First-principles data

According to r²SCAN+rVV10, a single Zn adatom at an A step (with a square microfacet) of Pd(111) (remark: the slab's magnetism may be an artefact) has an energy at the step's foot relative to the terrace of -0.829 eV.